DFT results

With binary-encounter-Bethe (BEB) theory on Hartree-Fock orbitals with an ωB97M-V threshold, we obtain for gaseous SiHClBr2 (name: dibromochlorosilane) (remark: not checked against measurements) an electron collisional ionisation rate coefficient in a Maxwellian plasma with kT_e = 2 eV of 2.5e-16 m³/s, an electron collisional ionisation rate coefficient in a Maxwellian plasma with kT_e = 3 eV of 2.5e-15 m³/s, an electron collisional ionisation rate coefficient in a Maxwellian plasma with kT_e = 5 eV of 1.8e-14 m³/s and an electron collisional ionisation rate coefficient in a Maxwellian plasma with kT_e = 10 eV of 9.7e-14 m³/s.
Calculations on C trapped at a vacancy of Ta in TaN (P-6m2) (C next to 1 N, host N displaced off the lattice sites, including the vacancy's formation, C taken from CH4 with release of H2, removed Ta referred to the pure element) with PBEsol on rescaled r²SCAN geometries (remark: not checked against measurements) yield an E_sol (no ZPE) of 7.91 eV and a zero-point-corrected dissolution energy (zero-point term from r²SCAN) of 7.40 eV.
With B3LYP-D4/C-PCM, we obtain for the third transition state in the aqueous cleavage of the Si-O bond of Si(OSiH3)F2-OSiH3 (a cluster model of SiO2) by HF (2 further explicit waters, etchant at 1 mol/L, associative path; at this point: Si-O breaks) a silicon–oxygen separation along the bond to the leaving group of 2.255 Å and an absolute value of the imaginary frequency of 152 cm^-1.
With PBEsol ΔSCF on r²SCAN+rVV10 geometries, we obtain for a surface O atom (bonded to Si; accepting an H bond from N, accepting 2 H bonds from O; 0.3 Å below the adsorbate-free surface's top heavy atom) beside reacted N,N'-dimethylacetamidine (turned into C4H11N2 (with H from the slab, with no bond to the surface)) on α-cristobalite SiO2(101) with 4.9 single silanols per nm² (coverage 0.61 per nm²) (remark: its lab check passed, but had no case like this; other products may be lower) an O 1s core ionization energy (relative to the vacuum level of the surface with no adsorbate, calibrated using one experimental peak) of 535.64 eV and an O 1s core-level shift with respect to the substrate line of -2.30 eV.
Calculations on an O atom (bonded to 2 Ga and 1 Zn; 3.30 Å from the defect) at interstitial H (charge -1; as a hydroxyl; nearest metals Ga at 2.6 Å, Ga at 2.7 Å, Zn at 2.8 Å, In at 2.9 Å and In at 3.0 Å) in amorphous InGaZnO4 of low density (5.53 g/cm³) with DFT-r2SCAN (remark: not checked against measurements; a learned potential made the glass; metals trap two of the electrons, and in HSE06 such forms are almost never as stable as charge +1; includes a lasting rearrangement of the glass; without the cell's charged background, about 0.2 eV higher per unit of positive charge; with the core hole its sign may differ) yield an initial-state O 1s core-level binding energy shift relative to the O average in the defect-free film of -0.11 eV and an initial-state O 1s core-level shift (CLS) from the same atom's binding energy in the pristine structure of 0.16 eV.
With PBE0-D3(BJ)//ωB97X-D3(BJ), we obtain for the MoCl3Br⁺ + Cl + 2e⁻ channel in electron ionization of gaseous MoCl4Br (remark: not checked against measurements) a thermochemical threshold at 0 K of 10.55 eV.
Calculations on an O atom (bonded to 2 In, 1 Ga and 1 Zn; 2.60 Å from the defect) at an O vacancy (charge 0; the missing O was bonded to 1 In, 1 Ga and 2 Zn; nearest metals Zn at 1.6 Å, Ga at 1.8 Å, Zn at 1.8 Å, In at 2.9 Å and Zn at 3.4 Å) in amorphous 2:1:2 indium-gallium-zinc oxide with DFT-r2SCAN (remark: such values missed their lab check; a learned potential made the glass) yield a ¹⁷O C_Q of 1.70 MHz and a quadrupole asymmetry parameter η of 0.76.
Calculations on the reaction of H2O2 with Si(OH)2-Si in aqueous solution (Si-Si bond oxidation, (100)-like edge of a Si10 cage cluster capped with H) (3 additional explicit water molecules, 1 M etchant, stepwise oxidation) with PBE0-D3(BJ)/SMD//B3LYP-D4 (remark: this method missed its lab check) yield a maximum Gibbs energy rise from the reactants or any minimum to a later transition state at 25 °C of 69.4 kJ mol⁻¹ and a log10 of the pseudo-first-order Eyring rate constant per bond in s⁻¹ at 25 °C and 1 mol/L etchant of 0.6.
With r²SCAN ΔSCF on r²SCAN+rVV10 geometries, we obtain for an Al atom (in AlCl2; bonded to 2 Cl, and to 2 F of the surface) of reacted AlCl3 (split into AlCl2F (with F from the slab, on F) and Cl (on Si)) on Si(100)-(2×1):F with F–Si–Si–F dimers (areal coverage of 0.85 per square nanometer) (remark: its lab check passed, but had no case like this; its calibration, in a metal, may not carry over; other products may be lower) an Al 2p3/2 core ionization energy (relative to the vacuum level of the surface with no adsorbate, calibrated using one experimental peak) of 81.44 eV.
With RPBE//rev-vdW-DF2, we obtain for Mo((CH3)3CNH)((CH3)3CN)(NH2) adsorbed on Mo/N-terminated β-Mo2N(001) (remark: the same calculation in rev-vdW-DF2 missed its lab check; the program warned about an electronic state) a formation energy w.r.t. Mo(s) + CH4(g) + NH3(g) + H2(g) of 6.70 eV.
Calculations on the reaction MoO2Cl* + H2 → MoHO2* + HCl on amorphous TiO2 (4.1 OH per nm²) that has undergone O-H* + MoO2Cl2 → O-MoO2Cl* + HCl (lateral cell area 1.46 nm², under 10 Pa of gas) with transition-state theory on ωB97M-V//r²SCAN+rVV10 (remark: not checked against measurements; one patch of a glass that a learned potential made; the precursor's own reaction is doubtful) yield a common logarithm of the net per-site reaction rate in s⁻¹ at 150 °C, competition from other reactions ignored of -14.4, a common logarithm of the net per-site reaction rate in s⁻¹ at 250 °C, competition from other reactions ignored of -11.2, a common logarithm of the net per-site reaction rate in s⁻¹ at 350 °C, competition from other reactions ignored of -9.0 and a common logarithm of the net per-site reaction rate in s⁻¹ at 450 °C, competition from other reactions ignored of -7.5.
Calculations on a Zn atom (bonded to 4 O; 3.90 Å from the defect) at interstitial H (charge +1; as a hydroxyl; nearest metals Zn at 2.3 Å, In at 2.7 Å, Zn at 2.7 Å, Zn at 2.8 Å and In at 2.8 Å) in In-Zn-O in the amorphous phase (In:Zn at. ratio 1:3) with LAK on r²SCAN geometries (remark: such values missed their lab check; a learned potential made the glass) yield an electric quadrupole interaction constant C_Q(⁶⁷Zn) of -16.6 MHz.